Computed values

Within DFT-HSE06, hydrogen in an interstitial position in α-magnesium bismuthide (remark: further charges may be stable) is found to have an ε(+1/−1) − E_v of 0.00 eV and an E_c − ε(+1/−1) of 0.24 eV.